{"compound": "gas-phase reaction P(NiPr2)3 → P(NiPr2)2 + NiPr2", "method": "ωB97M-V//PBE0-D3(BJ)", "remark": "not checked against measurements", "bond dissociation energy at 298 K (as an enthalpy) [kJ/mol]": 254.1, "Gibbs free energy of reaction at 298 K and 1 bar [kJ/mol]": 180, "Gibbs free energy of reaction at 500 K and 1 bar [kJ/mol]": 131, "Gibbs free energy of reaction at 700 K and 1 bar [kJ/mol]": 83}
{"compound": "MoS2", "space_group": "P63/mmc", "system": "2H polytype, in tension along [2-1-10], other stresses relaxed", "method": "r2SCAN+rVV10", "transverse strain along [0001] at 15% tensile strain [%]": -2.6}
{"compound": "cubic Mo", "space_group": "Im-3m", "system": "freestanding NW (wire axis ∥ [110], D = 1.71 nm), 65 atoms per period", "method": "r2SCAN", "N(E_F) [states/(eV atom)]": 0.688}
{"compound": "hcp Ru(0001) under a thin melt-quenched RuO2 layer", "system": "layer of 41 atoms per nm², mean of 2 samples, 101 Å² surface cell", "method": "r2SCAN", "remark": "not checked against measurements; a learned potential made the layer", "k∥-conserving fraction of electron reflection": 0.35, "R_inter (fraction of electrons reflected into another band)": 0.51}
{"compound": "non-crystalline HfO2 with 6.7 surface OH groups per square nanometer", "system": "reaction O-H* + HfCpCl3 → O-HfCl3* + CpH (HfCpCl3 = trichloro(cyclopentadienyl)hafnium) at a full inhibitor layer of bis(dimethylamino)dimethylsilane (bound by SiMe2(NMe2)2 + H* → SiC4H12N* + C2H7N; 1.7 per nm²), 1.19 nm² supercell, gas pressure 10 Pa", "method": "transition-state theory on HSE06-D3(BJ)//r2SCAN+rVV10", "remark": "not checked against measurements; one patch of a glass that a learned potential made; with estimated vibrations", "base-10 logarithm of the unimolecular rate constant from the adsorbed state in s⁻¹ at 250 °C": 0.0}
{"compound": "zircon-type ZrSiO4", "system": "complex formed by F incorporated on the O sublattice and the H interstitial (F_O–H_i), most favourable atomic arrangement for each defect charge", "method": "r2SCAN", "remark": "the supercell may bias an open shell's anisotropy; not checked against measurements", "dE_f/dε_∥ ((001) biaxial strain, tension positive, charge state -1, E_F = E_VBM) [meV/%]": -69, "strain derivative of the defect formation energy for uniaxial stress along [100] (tensile strain positive), charge state -1, E_F at the VBM, minimum over defect orientations [meV/%]": -46, "maximum strain derivative of the defect formation energy over orientations, uniaxial tension along [100], charge state -1, Fermi level at the VBM [meV/%]": -20}
{"compound": "(010)-oriented 180° domain boundary in polar orthorhombic Hf0.5Zr0.5O2, space group Pca2_1", "system": "with the tetragonal pattern kept and the polar layers shifted by half a cell, cations ordered in planes that alternate along c, at +1% biaxial strain across the polar axis", "method": "r2SCAN+rVV10", "remark": "not checked against measurements", "domain wall formation energy per unit area [mJ/m²]": 309.1, "barrier for rigid one-step wall motion, O staying in its cation tetrahedron [mJ/m²]": 55.4, "intrinsic coercive field for rigid wall motion at 0 K, with O atoms staying within their cation tetrahedra [MV/cm]": 3.1, "ΔP across the domain wall with O confined to its cation tetrahedron [μC/cm2]": 100.6, "wall-normal expansion [pm]": 8}
{"compound": "gas-phase proton-transfer reaction IrF6 + N2H4 → Ir(NH2NH)F5 + HF", "method": "ωB97M-V on a saddle from the learned potential OrbMol-v2", "remark": "not checked against measurements; DFT didn't confirm this saddle; strong spin-orbit coupling is left out", "transition-state electronic energy relative to the separated reactants (doublet path, step 2 of 2) [kJ/mol]": -90.0}
{"compound": "ZrCl4/amorphous SiO2 adsorption system, dried surface with strained, exposed silicon and 1.4 free OH per nm²", "system": "molecularly adsorbed at 0.69 per nm²", "method": "rev-vdW-DF2//r2SCAN+rVV10", "remark": "the same calculation in r2SCAN+rVV10 missed its lab check; one small patch, and a learned potential made the glass; the surface is metastable, as it has a lower form; at best metastable, as a reacted form is lower in r2SCAN+rVV10", "energy of adsorption, negative when adsorption is favorable [eV]": -0.88}
{"compound": "non-crystalline InGaZnO4 formed by cooling at 3 kelvin per picosecond", "system": "Ga atom (bonded to 4 O; 3.69 Å from the defect) at an O vacancy (charge 0; the missing O was bonded to 1 In, 1 Ga and 2 Zn; nearest metals Ga at 1.7 Å, Zn at 1.7 Å, In at 2.6 Å, Zn at 2.8 Å and Ga at 3.7 Å)", "method": "r2SCAN", "remark": "not checked against measurements; a learned potential made the glass; with the core hole its sign may differ", "Ga 1s binding energy shift without final-state effects, relative to the Ga average in the defect-free film [eV]": 0.26, "Ga 1s binding energy shift in the initial-state approximation, relative to the same atom without the defect [eV]": 0.04}
{"compound": "HCHO* → HCO* + H* on the Al-terminated θ-CuAl2(001) surface", "method": "harmonic transition-state theory on rev-vdW-DF2", "remark": "this method missed its lab check on barriers", "decadic logarithm of the forward rate coefficient in s⁻¹ at 200 °C": -1.1, "decadic logarithm of the forward rate coefficient in s⁻¹ at 300 °C": 1.5, "decadic logarithm of the forward rate coefficient in s⁻¹ at 400 °C": 3.3, "log10 of the reverse rate constant in s⁻¹ at 300 °C, per site at unit coverages": 5.8, "base-10 logarithm of the reactive sticking coefficient at 300 °C": 0.0}
{"compound": "NH2/NH-terminated amorphous Si3N4 (4.3 NH2/nm², 4.3 NH/nm²)", "system": "reaction [C2H3O2]* + Mo(cht)(CO)3 → [C2H3O2]Mo(cht)(CO)2* + CO (Mo(cht)(CO)3 = tricarbonyl(cycloheptatriene)molybdenum) at a full inhibitor layer of acetic acid (bound by AcOH + NH2* → C2H3O2* + NH3; 4.3 per nm²), less one molecule per cell,, in-plane cell area 1.16 nm²", "method": "HSE06-D3(BJ)//r2SCAN+rVV10", "remark": "not checked against measurements; an unconfirmed saddle; its edge-sharing tetrahedra may be unusually reactive; one patch of a glass that a learned potential made; the slab has a lower form", "saddle-point energy relative to the isolated reactants [eV]": 0.80, "barrier height measured from the adsorbed state [eV]": 1.69}
{"compound": "a shorted capacitor of polar (Pca21) Hf0.5Zr0.5O2 (111) between Al(111) electrodes", "system": "6 cation planes thick, ordered alloy, fcc Al strained to fit the film, abrupt single-domain model, polarization counted from cubic fluorite, at the interface that the polarization points away from", "method": "r2SCAN+rVV10", "remark": "not checked against measurements", "areal number density of film Zr to electrode Al contacts [per nm²]": 8.8, "shortest distance from a film zirconium atom to an electrode aluminum atom [Å]": 3.38, "average length of interfacial contacts between Zr atoms of the film and Al atoms of the electrode [Å]": 3.39}
{"compound": "displacement of H2O from [AlF4(H2O)2]⁻ by F⁻ to form [AlF5(H2O)]²⁻ in water", "method": "ωB97M-V/SMD//B3LYP-D4 with no outer waters", "remark": "this method missed its lab check; the method's mean absolute error on like measurements is 8.1 log units", "binding constant expressed as log10 K at 25 °C": 10.4, "ΔG° of reaction at 25 °C [kJ/mol]": -59.5}
{"compound": "hydroxylated monoclinic ZrO2(-111), with 4.5 bridging OH per nm²", "system": "tetrakis(dimethylamido)zirconium adsorbed on a full inhibitor layer of (dimethylamino)trimethylsilane (bound by SiMe3(NMe2) + H* → SiC3H9* + C2H7N; 3.0 per nm²), 1.33 nm² cell, gas at 10 Pa", "method": "transition-state theory on HSE06-D3(BJ)//r2SCAN+rVV10", "remark": "not checked against measurements; with estimated vibrations", "lg θ_eq for molecular adsorption at 250 °C, with no reactions considered": -8.2}
{"compound": "Sc,F-codoped polar orthorhombic HfO2 (Pca2₁) with Sc on 12.5% of cation sites and F on 6.25% of anion sites", "system": "no applied stress, one SQS realization with cell contents Hf28Sc4O60F4", "method": "r2SCAN+rVV10", "remark": "not checked against measurements", "⟨ε_∞⟩": 4.59}
{"compound": "cubic Ga2Au", "space_group": "Fm-3m", "method": "r2SCAN", "remark": "not checked against measurements", "ballistic conductance per unit area across the (001) plane [×10¹⁵ S/m²]": 0.696, "ballistic conductance per unit area across the (110) plane [×10¹⁵ S/m²]": 0.707, "ballistic conductance per unit area across the (111) plane [×10¹⁵ S/m²]": 0.733, "direction-averaged specific Sharvin conductance [×10¹⁵ S/m²]": 0.713}
{"compound": "Ge dangling bond with three Ge back-bonds in the near-interface region of Ge(001) covered by GeO2", "system": "1.5 Å into the Ge from interface 2, total charge 0, reaction: Ge• + HF → Ge-F + H", "method": "r2SCAN + transition-state theory with a kT/h prefactor", "remark": "one path at one site in one model; the released atom ends up bonded, not free; more than one step, with one saddle converged; the reactants have a lower arrangement; not checked against measurements", "log10(k_forward [s⁻¹]), ZPE included, at 125 °C": -0.3, "log10(k_forward [s⁻¹]), ZPE included, at 400 °C": 5.3}
{"compound": "orthorhombic Ni2Si (001) surface", "space_group": "Pnma", "system": "outer planes as cut: Si/Ni/Ni/Si at depths of 0.0/0.6/1.3/1.9 Å, axes: 5.0 × 3.7 × 7.0 Å", "method": "rev-vdW-DF2", "remark": "not checked against measurements", "work function φ [eV]": 5.09, "experiment": "Ni2Si (Pnma): work function = 4.9 eV"}
{"compound": "Ge-doped monoclinic Hf0.5Zr0.5O2 (P21/c) with 6.25% of cation sites substituted", "system": "0% biaxial strain relative to the polar phase's (111) plane, lowest-energy orientation for this phase, one Hf15Zr15Ge2O64 SQS cell", "method": "r2SCAN+rVV10", "remark": "the monoclinic phase is strongly distorted", "Bader charge of Ge (average) [e]": 2.52, "Bader charge of Hf (average) [e]": 2.73, "Bader charge of Zr (average) [e]": 2.69, "Bader charge of O (average) [e]": -1.35}
{"compound": "gas-phase dissociative electron attachment e⁻ + guan → (CH3)2CHNCNCH(CH3)2 + NMe2⁻", "system": "parent molecule: the neutral radical of the N,N'-diisopropyl-2-dimethylamidoguanidinato ligand", "method": "PBE0-D3(BJ)//ωB97X-D3(BJ)", "remark": "not checked against measurements", "thermodynamic threshold energy at 0 K [eV]": 0.39}
{"compound": "gas-phase dissociative ionization e⁻ + Hf(OMe)3(SMe) → Hf(OMe)3 + SMe⁺ + 2 e⁻", "method": "PBE0-D3(BJ)//ωB97X-D3(BJ)", "remark": "not checked against measurements", "thermodynamic threshold energy at 0 K [eV]": 12.90}
{"compound": "Ru_Mo in free-standing monolayer 2H-MoTe2", "method": "rev-vdW-DF2", "ground-state charge for electron chemical potential at midgap [e]": 0.00}
{"compound": "GaN", "system": "H incorporated on the N sublattice (HN), neutral, off-site H, vacancy–interstitial-like, defect concentration 1×10²⁰ cm⁻³, directionally averaged", "method": "r2SCAN + T-matrix and Boltzmann transport", "remark": "this method missed its lab check", "κ_L (300 K, boundary MFP 20 nm) [W m-1 K-1]": 16.0, "κ_L (300 K, boundary MFP 100 nm) [W m-1 K-1]": 31.8, "κ_L (300 K, boundary MFP 1000 nm) [W m-1 K-1]": 49.3}